{"formula": "H interstitial in low-density amorphous InGaZnO4 (5.53 g/cm³)", "case": "structure 4, 168 atoms per cell, EF = EC, μ = ½E(H2)", "xc": "r2SCAN", "remark": "a learned potential made the glass; the activation energy is too high, to judge by measurements; corrected for the glass's own relaxation", "ΔEf(min) + ΔEm(long-range) for charge state +1 [eV]": 0.13}